Calculated properties

Within PBE+D3(BJ), GaIn3As2P2 [Pm] (superlattice, 2/2 stacking) is found to have an average volume per atom of 26.1 Å³ per atom.

Within DFT (LDA), a sheet of In2ZnS4 (bilayer, 0° twist, S over deeper-lying S) (remark: doubtful) is found to have a DOS near EF (about ±0.2 eV) of 0.130 states/eV per atom.

Within PET-OMAD-S (machine-learned potential), HgZnSiSe2S2 [C2] (1 + 1 superlattice) is found to have a formation energy per atom of -0.48 eV per atom.

Al2CuNi [P4/mmm] was studied in DFT-PBE, where its ρ equals 5.768 g/cm^3, its mean nearest-neighbor separation equals 2.525 Å, its length of lattice vector a equals 2.927 Å, its c-axis lattice parameter equals 5.919 Å and its average distance from Ni to its 8 nearest neighbors equals 2.506 Å.